Calculated properties

1. hcp Ir (space group P63/mmc), neutral B interstitial, 36-atom cell: RPBE density of states within about 0.4 eV of the Fermi level 1.137 states/eV per atom
2. α-cobalt metal (space group #194), substitutional silver dopant, doped with 4.17% silver and biaxially strained by -1.2% in the (0001) plane: DFT-PBEsol density of states within about 0.4 eV of the Fermi level 0.992 states/eV per atom, spin polarisation near the Fermi level -48.35 %, net spin moment of the cell 35.9 μB, largest spin moment on one atom 1.575 μB
3. AlCo8Ta3 (space group #12): RPBE density of states within about 0.4 eV of the Fermi level 0.715 states/eV per atom
4. Ru2PS2Br (space group P21): DFT (r2SCAN) (remark: doubtful) density of states within about 0.4 eV of the Fermi level 0.180 states/eV per atom
5. CuAuTi2Si4 (space group #115), tantalum-for-titanium substitution, 1 in every 8 substituted: DFT-PBEsol density of states within about 0.4 eV of the Fermi level 0.404 states/eV per atom
6. aluminium (Al), substitutional cadmium dopant, 1 in every 27 substituted: DFT-PBE density of states within about 0.4 eV of the Fermi level 0.396 states/eV per atom
7. MoTiNb2S8 (space group #6): DFT (LDA) density of states within about 0.4 eV of the Fermi level 0.581 states/eV per atom
8. Pb2K (space group #227): vdW-DF-cx (remark: doubtful: the k-mesh, or the interpolation on it, may be too coarse) density of states within about 0.4 eV of the Fermi level 0.394 states/eV per atom
9. LiSc (space group C2/m): DFT-PBEsol density of states within about 0.4 eV of the Fermi level 1.332 states/eV per atom, Drude plasma energy (mean over directions) 2.580 eV, resistivity times mean free path, ρλ (mean over directions) 13.94 10⁻¹⁶ Ω m², energy of mixing from Sc and Li in the P63/mmc structure 218.4 meV/atom
10. Fe3Ta (space group #225): DFT-PBEsol density of states within about 0.4 eV of the Fermi level 0.613 states/eV per atom, spin polarisation near the Fermi level -4.45 %, shear modulus (Hill average) 93.51 GPa, Young's modulus (Hill average) 248.4 GPa, highest zone-centre vibration of the computed cell 247.8 cm⁻¹, largest spin moment on one atom 2.542 μB
11. WC-type molybdenum mononitride, tungsten-for-molybdenum substitution, 12.5% W-doped: DFT (LDA) density of states within about 0.4 eV of the Fermi level 0.558 states/eV per atom
12. mitrofanovite Pt3Te4, chlorine-for-tellurium substitution (site 2 of 2), 1 in every 16 substituted: DFT (LDA) density of states within about 0.4 eV of the Fermi level 0.388 states/eV per atom
13. Sc3ZrHf4Si4Ge4 (space group #8): DFT (LDA) density of states within about 0.4 eV of the Fermi level 0.438 states/eV per atom
14. Au2Y3 (space group #127): DFT (r2SCAN) density of states within about 0.4 eV of the Fermi level 1.031 states/eV per atom
15. RhCuAl6 (space group P4/mmm), Fe substituting for Al (next to 9 Al and 4 Rh), 1 in 24: DFT-PBEsol (remark: doubtful) density of states within about 0.4 eV of the Fermi level 0.446 states/eV per atom
16. Pt3Te4S2 (space group #146): DFT-PBE density of states within about 0.4 eV of the Fermi level 0.302 states/eV per atom